At the r2SCAN level, a Ga atom (bonded to 4 O; 3.51 Å from the defect) at interstitial H (charge -1; as H on metal; nearest metals Zn at 1.6 Å, Zn at 1.7 Å, Ga at 2.5 Å, Ga at 2.8 Å and In at 3.5 Å) in glassy InGaZnO4 (remark: not checked against measurements; a learned potential made the glass; usually not the lowest form at this charge; includes a lasting rearrangement of the glass; without the cell's charged background, about 0.2 eV higher per unit of positive charge; with the core hole its sign may differ) shows an initial-state Ga 1s binding energy relative to the average for gallium in the defect-free film of -0.07 eV and an initial-state Ga 1s core-level binding energy shift relative to the same atom in the defect-free structure of -0.07 eV.